According to GFN1-xTB (tight binding), fluorite TiO2 in Fm-3m has an energy relative to anatase of 298.4 meV per atom.